Computed values

DFT (r2SCAN) gives the (100) surface of CsCuBr3 in I4/mmm (7.3 Å film) a γ_surf of 0.14 J/m^2.
HISS predicts that the (100) tetragonal GaRhRuTa surface in I-4m2, no. 119 (6.2 Å slab) (remark: doubtful: it includes the strain energy of another functional's geometry) has a γ_surf of 2.92 J/m^2.